K4 O4 Si1 (C2/c, #15) (start: r²SCAN) was studied in G₀W₀@r2SCAN, where its least direct gap by G0W0 from r2SCAN equals 5.90 eV and its excess of the least direct gap over the band gap by G0W0 from r2SCAN equals 0.04 eV. Within DFT (r2SCAN), B2 Ta1 W1 (Amm2, #38) is found to have a formation energy of -0.6 eV/atom. B19 AuCd(001) was studied in DFT (r2SCAN), where its surface energy equals 0.7 J/m2. TaS2I2 (P-1) was studied in hybrid DFT (HSE06), where its calculated least direct gap equals 2.29 eV. GaSb doped to 10^19.56 cm⁻³ with zinc, grown at 550 °C in 10^−1 bar of hydrogen with the anion chemical potential a fraction 0.75 of the way from the anion-poor to the anion-rich limit, and subsequently annealed at 400 °C was studied in VASP (PBEsol with hybrid band edges), where its log10 of the holes per cm³ equals 19.56, its acceptor level equals 0.0107 eV, its log10 of the compensating charge per cm³ equals 15.45 and its supersaturation equals -0.331 eV. Within DFT (r2SCAN), F1 O1 Rh1 (P2_1/c, #14) is found to have a cohesive energy of 4.31 eV/atom. Cl2 F2 In1 Rb1 (P4/mmm, #123) was studied in r2SCAN+rVV10, where its density equals 3.58 g/cm³, its energy above competing phases equals 19 meV/atom and its cohesive energy equals 3.70 eV/atom. Ca1 Pt3 Th1 (Cmmm, #65) (NM calculation) was studied in r2SCAN+rVV10, where its density equals 13.34 g/cm³, its cohesive energy equals 6.53 eV/atom and its states at Fermi level equals 0.314 per eV per atom.